Calculated properties

Task: estimate the r²SCAN shifted to the HSE06 gap result for Li2PbSiSeS3 (Cm).
Answer: refractive index extrapolated to infinite wavelength 2.57, high-frequency relative permittivity 6.59, refractive index at a wavelength of 589 nm 2.81, long-wavelength birefringence 0.126, Δn(589 nm) 0.196 and νd 7.1

Q: What does r²SCAN give for monoclinic potassium calcium osmium oxide (K3Ca2OsO6) (C2/m, #12)?
A: The shortest Os–O bond length is 2.01 Å, the shortest Ca–O bond length is 2.35 Å and the shortest K–O bond length is 2.64 Å.